First-principles data

Task: estimate the rev-vdW-DF2 result for the bond scission of adsorbed SiHCl3 that gives SiCl3* and H* on rhodium (211) (remark: not checked against measurements).
Answer: reaction energy with each species adsorbed separately -1.77 eV

Q: What does RPBE//r²SCAN+rVV10 give for the etch step (*Si)2(*SiH)GeH + H(g) → (*Si)(*SiH)GeH2 + *Si• (H• breaking the Ge-Si back bond, from the Ge side; Ge in place of the reacting Si atom) on Si(100)-(2×1), with one H on each dimer atom (1.18 nm² cell) (remark: not checked against measurements)?
A: The reaction energy referenced to the separated reactants is -0.72 eV.

Task: estimate the rev-vdW-DF2 result for H transfer from adsorbed SiH2OC(CH3)(CHC(CH3)(O)) to the Si-terminated PtSi(011) surface (lattice constants b < a < c) to give SiHOC(CH3)(CHC(CH3)(O))* and H* (remark: not checked against measurements).
Answer: reaction energy with each species adsorbed separately -0.55 eV

Task: estimate the r²SCAN+rVV10 result for the reaction O-H* + SiMe2(tBu)(NMe2) → O-SiMe2(tBu)* + HNMe2 (SiMe2(tBu)(NMe2) = (tert-butyl)(dimethylamino)dimethylsilane) on methylated amorphous SiO2 (a model of SiOCH), with 2.8 Si-CH3 and 1.4 OH per nm² (1.45 nm² cell) (remark: not checked against measurements; one patch of a glass that a learned potential made; the slab may have a lower form).
Answer: reaction energy with the products still adsorbed, referenced to the separated reactants -1.45 eV, ΔE_rxn (separated reactants → separated products) -1.05 eV and reaction energy for desorption of the gaseous product 0.40 eV